Crystal & Case & Functional & Remark & Base-10 logarithm of the reaction probability per incident gas molecule at 300 °C, if not blocked by the layer \\
\hline
reaction Ru(dmpd)2* → Ru(dmpd)* + dmpd* on Ru(0001) precovered with 0.6 dmpd per nm² & 1.59 nm² cell, dmpd: 2,4-dimethylpentadienyl & harmonic transition-state theory on rev-vdW-DF2 & this method missed its lab check on clean surfaces' barriers; the path may rise further; any barrier to entering the layer is left out; only an estimate, as no saddle converged; may be too fast, as any rise to the separated fragments isn't counted & -2.5 \\